La6Pd13Zn4 (space group Im-3m) by anisotropic Eliashberg theory in r2SCAN -> anisotropic Eliashberg Tc with the r2SCAN functional (incl. SOC correction, if any) 0.0 K
NaBaSi (space group Cmcm, no. 63) by anisotropic Eliashberg theory in r2SCAN -> anisotropic Eliashberg Tc with the r2SCAN functional (incl. SOC correction, if any) 0.0 K